First-principles data

Formula & Symmetry & System & Method & r2SCAN resistivity of a square wire of width 8 nm at room temperature, including any spin-orbit correction [μΩ·cm] \\
\hline
Nb2AlSiAs2 & P-4m2 & spin-orbit: if heavy & DFT (r2SCAN) & 43.4 \\